Simulation summary

SrNiO2 (C2/c) was studied in HSE06 hybrid DFT, where its calculated band gap equals 3.7 eV.

Within HSE06 hybrid DFT, zinc metaarsenite (ZnAs₂O₄) (P4₂/mbc, no. 135) is found to have a formation energy of -1.3 eV per atom.

Se1 Ta3 (P4₂/nbc, no. 133) was studied in r²SCAN+rVV10, where its bulk modulus equals 212 GPa.

B2 Co2 Re1 V1 (Pmn2₁, no. 31) was studied in r2SCAN meta-GGA, where its net magnetic moment equals 0.0 μB per atom.

Within r2SCAN meta-GGA, Hf1 Mg1 O4 Zn1 (P4₁22, no. 91) is found to have a net magnetic moment of 0.0 μB per atom.

Within r²SCAN+rVV10, the (111̄) facet of Ag7 Al1 Hg4 Se8 Sn3 Tc1 Te8 (P1, no. 1) is found to have a surface energy of 0.4 J/m².

Within r2SCAN meta-GGA, LaPtGa6 (P4/mmm) is found to have a formation energy of -0.6 eV per atom.

Ag7 Se6 Sr2 (P3̄1m, no. 162) was studied in r2SCAN meta-GGA, where its bulk modulus equals 54 GPa.

Within r2SCAN meta-GGA, Pd3 Pt4 Ta1 (I4/mmm, no. 139) is found to have a formation energy of -0.4 eV per atom.

Within HSE06 hybrid DFT, K1 Li1 O1 (P6₃/mmc, no. 194) is found to have a calculated least direct gap of 4.19 eV, a density of 2.51 g/cm³ and an energy above competing phases of 87 meV/atom.

Cs3 O5 V1 (P2₁2₁2₁, no. 19) was studied in HSE06 hybrid DFT, where its calculated band gap equals 4.8 eV.

Within r²SCAN+rVV10, tetragonal zirconium oxysulfide (P4/nmm, no. 129) is found to have a net magnetic moment of 0.0 μB per atom.

F6 Hf1 Mg1 (R3̄, no. 148) was studied in r2SCAN meta-GGA, where its formation energy equals -4.0 eV per atom.

Within r2SCAN meta-GGA, an isolated Cu solute atom in C5 Ti3 V3 (Cm, no. 8) is found to have a heat of solution of Cu of 3.14 eV, a heat of solution of Cu at saturation of 3.14 eV, a change of volume by one atom of Cu of -0.4 Å³ and an excess of the heat at saturation over that from the element of 0.00 eV.

The (101) facet of manganese monoboride (MnB) (Cmcm, no. 63) was studied in r2SCAN meta-GGA, where its surface energy equals 2.5 J/m².

Within r2SCAN meta-GGA, La2TaN2S2 (I4/mmm) is found to have a formation energy of -2.0 eV per atom.